With WC, we obtain for PbCdSn$_2$Te$_2$Se$_2$ [Pmmm, no. 47] (remark: doubtful: it includes the strain energy of another functional's geometry) a mixing energy relative to PbCdSn$_2$Se$_4$ and PbCdSn$_2$Te$_4$ in the Pmmm structure of 41.16 meV/atom.